Calculated properties

Compound	Space group	System	Functional	Remark	Highest zone-center phonon frequency [cm⁻¹]
cobalt distannide (CoSn2)	Fm-3m	+1% equibiaxial strain in (001), other strain components zero	HSE	without LO-TO splitting	185
potassium sodium silver fluoride K2NaAgF6	Fm-3m	-	GGA-PBEsol	doubtful: the cells may be in different spin or electronic states, so their differences needn't come from the stated change; without LO-TO splitting	479
Na2TaBiO6	R3	-0.8% biaxial strain in the (10-10) plane	GGA-PBEsol	without LO-TO splitting	812
cesium rubidium selenide CsRbSe	P4_2/mmc	-	PET-OMat-S (machine-learned potential)	without LO-TO splitting	100
zirconium nickel copper silicide ZrNiCuSi2	I-4m2	+1.2% strain applied along the [100] axis	SevenNet-l3i5 (machine-learned potential)	without LO-TO splitting	496
HfTi2InB	P4/mmm	-	AM05	without LO-TO splitting	687
iron zirconium silicide Fe4ZrSi3	P4/mmm	-	SevenNet-0 (machine-learned potential)	without LO-TO splitting	391
Sr2Ca2SbBiO	I4mm	+2% [001] uniaxial strain, lateral dimensions fixed	r²SCAN	without LO-TO splitting	294
magnesium mercury zinc selenide MgHg2Zn3Se6	P3m1	-	r²SCAN	without LO-TO splitting	313
francium zinc fluoride Fr2ZnF5	P4/mmm	+1% strain applied along the [110] axis	HSE	without LO-TO splitting	469
magnesium zirconium carbide MgZr3C	Pm-3m	-	GGA-PBEsol	without LO-TO splitting	580
Ti-W-Pd compound Ti3WPd2	Cmmm	under 1.5 GPa pressure	EAM (force field)	doubtful: it relaxed to a cell whose proportions differ from the given one's by over 8%; without LO-TO splitting	261
Ag-Cu compound Ag5Cu	Pmmm	-	EAM (force field)	without LO-TO splitting	183
B2 MnNi	Pm-3m	+1.5% strain applied along the [001] axis	MEAM (force field)	without LO-TO splitting	320
calcium nickel carbide CaNiC2	Amm2	-	GGA-PBEsol	without LO-TO splitting	1510
tin zirconium chloride SnZrCl6	R-3	-	GGA-PBEsol	without LO-TO splitting	322
Cd-Ir-Ni-Pb compound CdIrNiPb	F-43m	-	r²SCAN	without LO-TO splitting	151
indium tin sulfide In2SnS	I-42d	-	r²SCAN	without LO-TO splitting	224
HgZn4Te5	I-4m2	+3.6% shear strain between [100] and [001]	GGA-PBEsol	without LO-TO splitting	194
Be4SeTe3	P-4m2	under 2 GPa pressure	GGA-PBEsol	without LO-TO splitting	573
lanthanum hafnium germanide LaHfGe	P4/nmm	-	PET-OMat-S (machine-learned potential)	without LO-TO splitting	163
SrAg5	P6/mmm	+3% biaxial strain in the (11-20) plane, other dimensions held	r²SCAN	without LO-TO splitting	164
HfZrPtS6	P3m1	-	r2SCAN+D3(BJ)	without LO-TO splitting	360
Na2SeI4	I4/mmm	-	HSE	without LO-TO splitting	146
Sn4Ga2Pt2SrBa	Amm2	-	HSE	without LO-TO splitting	204
Ga3InP2As2	R3m	-	GGA-PBEsol	without LO-TO splitting	356
Ga2SSe2	Cc	-	GGA-PBEsol	without LO-TO splitting	379
Mg-Hf-Zn-Ga compound MgHfZnGa	Pmmm	using the MgTiZnGa cell parameters	HISS	without LO-TO splitting	342
Au2Al	Cmc21	-	HSE	doubtful: it relaxed to a cell whose proportions differ from the given one's by over 8%; without LO-TO splitting	264
Ca-Y-Lu-Ni compound Ca3YLu2Ni6	Cmmm	-	GGA-PBEsol	without LO-TO splitting	214
PbSi4C5	I-4m2	-	GGA-PBEsol	without LO-TO splitting	854
lutetium gold oxide LuAuO2	P6_3/mmc	-	MACE-MPA-0 (machine-learned potential)	without LO-TO splitting	663